First-principles data

MACE-MPA-0 (machine-learned potential) predicts that an In-on-Ti substitution in B2 TiRu (Pm-3m) (1 in 16) has a substitution energy E_sub of 1.22 eV.
PET-OMat-S (machine-learned potential) predicts that a Cl-on-Br substitution (site 2 of 2) in CaHBr₂ (P-1) (1 in 16) has a substitution energy E_sub of -0.56 eV.
PBEsol predicts that a Se-on-S substitution (next to 4 Sc) in Sc₅AgS₈ (I-4m2) (1 in 16) has a substitution energy E_sub of 0.47 eV.
HSE06 gives a Ga-on-Co substitution in Ba₂CoZnN (P4/mmm) (1 in 6) a substitution energy E_sub of -0.39 eV.
r2SCAN predicts that Y substituting for Hf in MnHfF6 (Fm-3m) (1 in 4) (remark: doubtful) has a substitution energy E_sub of 0.52 eV.
PBEsol gives a Bi-on-Si substitution (next to 2 Co and 2 Ni) in Co₃NiSi₈ (P4/mmm) (1 in 32) a substitution energy E_sub of 3.29 eV.
LDA gives a Ta-on-Ti substitution (3-fold site) in Ti₈SiC₃ (R-3m) (1 in 16) (remark: doubtful: it includes the strain energy of another functional's geometry) a substitution energy E_sub of 0.30 eV.
SevenNet-0 (machine-learned potential) predicts that a Hf-on-Cr substitution in C40 CrSi₂ (P6₂22) (1 in 9) has a substitution energy E_sub of 0.05 eV.
r2SCAN predicts that Mg substituting for Ba (site 1 of 2) in BaTiO3 (C2221) (1 in 6) has a substitution energy E_sub of 2.42 eV.
r2SCAN gives an Au-on-Ag substitution (site 2 of 3) in Ag₂Cu (P-3m1) (1 in 24) a substitution energy E_sub of -0.23 eV.
r2SCAN predicts that Zr substituting for La in La2Au4ZnGa3 (C222) (1 in 6) has a substitution energy E_sub of 2.15 eV.
r2SCAN+SOC predicts that a Zr-on-Ti substitution in Ti₂WAl (Fm-3m) (1 in 16) has a substitution energy E_sub of 0.54 eV.
r2SCAN gives a Zr-on-Ta substitution in TaIrSi (Pnma) (1 in 8) a substitution energy E_sub of -0.93 eV.
r2SCAN+rVV10 predicts that a Sr-on-K substitution in K₂CoS₂ (Ibam) (1 in 12) (remark: not the ground state; doubtful: it includes the strain energy of another functional's geometry) has a substitution energy E_sub of -1.22 eV.
MACE-MPA-0 (machine-learned potential) predicts that a S-on-Se substitution (site 1 of 2) in ScSe (P6₃/mmc) (1 in 16) has a substitution energy E_sub of -0.67 eV.
mBEEF predicts that Zn substituting for Al (11-fold site) in ZrPdAl5 (P4/mmm) (1 in 20) (remark: doubtful: it includes the strain energy of another functional's geometry) has a substitution energy E_sub of -0.03 eV.